Simulation summary

| compound | space group | case | functional | result | observed |
|---|---|---|---|---|---|
| aluminum telluride Al2Te3 | #9 | gap: HSE06, wavelength: 589, thickness: 500 | r2SCAN+rVV10 with independent particles and HSE06's gap, at long wavelengths | independent-particle refractive index in the long-wavelength limit 2.71; long-wavelength birefringence in the independent-particle approximation 0.061 | - |
| GeH | #199 | - | r2SCAN | mass density 3.67 g/cc; ΔE vs. competing phases 118 meV per atom; cohesive energy Ec 2.99 eV/atom | - |
| PdAu2I2Cl2 | #2 | - | r2SCAN+rVV10 | mean atomic volume 27 Å^3/atom | - |
| hcp Ni | P63/mmc | - | PBE | mass density 8.93 g/cc; ΔE vs. competing phases 28 meV per atom; cohesive energy Ec 4.73 eV/atom; DOS at EF 2.24 per eV per atom | Ni (Fm-3m): cohesive energy 102.8 kcal/mol (298 K); Ni (fcc, Fm-3m): density 8.9 g/cm³ (298 K) |
| NaMnCl4 | P21/c | - | r2SCAN+U | calculated VBM–CBM gap 1.2 eV | - |
| LaPtSn | P-62m | no spin | PBE | calculated VBM–CBM gap 0.0 eV | - |
| intermetallic BaMg2Cu2Sn2 | #166 | - | r2SCAN | mean atomic volume 24 Å^3/atom | - |
| MgAlBO4 | #62 | - | PBE0 | calculated VBM–CBM gap 9.0 eV | - |
| K7Ni2O8 | P1 | - | r2SCAN | mean atomic volume 19 Å^3/atom | - |
| rubidium ruthenium oxide Rb2RuO4 | #62 | - | r2SCAN | mean atomic volume 20 Å^3/atom | - |
| BrCl | #2 | - | r2SCAN+rVV10 | enthalpy of formation -0.1 eV/atom | - |
| Rb2SF6 | #7 | - | r2SCAN | enthalpy of formation -2.3 eV/atom | - |